First-principles data

We ran r²SCAN on CuBe (Pm3̄m) (in tension along [110], other stresses relaxed) (remark: not checked against measurements; approximate; only a few wavevectors were tested) and found that its true stress at the first instability (by a soft phonon) is 13.3 GPa and its engineering tensile strain at the first instability is 6.3 %.

When Ru (Fm-3m) (in hydrostatic tension) is calculated with r²SCAN (remark: not checked against measurements; run without spin, though a magnetic state lies lower at the highest stress; approximate; only a few wavevectors were tested), the true stress at the first instability (by a soft phonon) is 21.2 GPa and the engineering mean linear strain at the first instability is 2.7 %.

We ran r²SCAN on TiO₂ (P4₂/mnm) (rutile-type structure, in shear on (010) along [001], other stresses relaxed) (remark: not checked against measurements; approximate; only a few wavevectors were tested) and found that its true stress at the first instability (by a soft phonon) is 2.95 GPa and its engineering shear strain at the first instability is 2.3 %.

When NiSi (Pnma) (MnP-type structure, axes b < a < c, in hydrostatic tension) is calculated with r²SCAN (remark: not checked against measurements; approximate; only a few wavevectors were tested), the true stress at the first instability (an elastic one) is 23.5 GPa and the engineering mean linear strain at the first instability is 7.9 %.

When RhAl (Pm3̄m) (in tension along [111], other stresses relaxed) is calculated with r²SCAN (remark: not checked against measurements; approximate; only a few wavevectors were tested), the true stress at the first instability (by a soft phonon) is 22.5 GPa and the engineering tensile strain at the first instability is 16.7 %.

We ran r²SCAN on NiAl₃ (Pnma) (cementite-type structure, axes c < a < b, in tension along [010], other stresses relaxed) (remark: not checked against measurements; approximate; only a few wavevectors were tested) and found that its true stress at the first instability (an elastic one) is 12.9 GPa and its engineering tensile strain at the first instability is 11.3 %.